1. InBSb2 (space group P3m1): PBEsol E_f 0.45 eV/atom
2. TiWN (space group P3m1): PBEsol cell volume per atom 11.9 Å^3/atom
3. B2 CuSc (space group Pm-3m): PBE DOS within ~0.2 eV of EF 0.693 states/eV per atom, average vF 4.804 10⁵ m/s
4. cubic AuScPb2 (space group Fm-3m): PBE cell volume per atom 24.7 Å^3/atom